Computed values

r2SCAN+SOC run on Ru3CuAl8 (Immm) finished: electronic DOS in a window of about ±0.4 eV centered on the Fermi energy = 0.228 states/eV per atom
r2SCAN run on Mg3Ir2Cu (Cmmm) finished: cell length a = 4.288 Å, b-axis lattice constant = 12.92 Å, c = 3.197 Å, mass per unit volume = 9.770 g/cc, average nearest-neighbor distance = 2.646 Å, shortest interatomic distance d_min = 2.614 Å